Calculated properties

ScFe₄Si₂ (010) surface in Pnnm, orthorhombic by r2SCAN -> work function 3.8 eV
Hf₃Co₄Pd₂In₃ (114) surface in I4/mmm, tetragonal by r2SCAN -> work function 4.2 eV
LiGeTe₂ (10-17) surface in R-3m, rhombohedral by r2SCAN+rVV10 -> work function 5.1 eV
VMo (211) surface in Pm-3m, cubic by PBEsol -> work function 4.1 eV
V₃Mn₂C₄ (01-13) surface in P-3m1, trigonal by r2SCAN -> work function 4.2 eV
Mn₂Al₃ (110) surface in P4₁32, cubic by r2SCAN -> work function 4.2 eV
LuYCo₂C₂ (102) surface in Pmmm, orthorhombic by r2SCAN -> work function 2.8 eV
Co2TiIn in P63/mmc, (11-22) surface by r2SCAN -> work function 4.2 eV